Calculated properties

With r2SCAN+rVV10, we obtain for Mg2VSe4F (No. 11) a density of 4.63 g/cm³, an energy above competing phases of 121 meV/atom, a cohesive energy of 4.02 eV/atom and a states at Fermi level of 0.04 per eV per atom.
Calculations on Zr5GaBi intermetallic (No. 174) (non-spin-polarized) with r2SCAN meta-GGA yield a density of 7.75 g/cm³, a cohesive energy of 5.21 eV/atom and a states at Fermi level of 0.641 per eV per atom.
Calculations on MnFeCo2 (P4/mmm) with r2SCAN meta-GGA yield a density of 8.27 g/cm³, an energy above competing phases of 15 meV/atom, a cohesive energy of 4.54 eV/atom and a states at Fermi level of 0.32 per eV per atom.
With r2SCAN meta-GGA, we obtain for Mo3Mn2C (P21) a density of 8.26 g/cm³, an energy above competing phases of 202 meV/atom, a cohesive energy of 5.02 eV/atom and a states at Fermi level of 0.67 per eV per atom.